compound, symmetry, theory, net spin moment [Bohr magnetons per atom]
ordered Ta0.5Nb0.5S2, Pm, r²SCAN+rVV10, 0.0